Compound & Case & Functional & E(cation, optimized) − E(cation, neutral geometry) [eV] & ΔE_relax (anion, neutral geometry → anion geometry) [eV] \\
\hline
gaseous SbF2 & name: antimony difluoride & ωB97M-V//ωB97X-D3(BJ) & -0.12 & -0.14 \\
gaseous MoCl3(OEt) & name: trichloro(ethoxo)molybdenum & ωB97M-V//ωB97X-D3(BJ) & -0.41 & -1.00 \\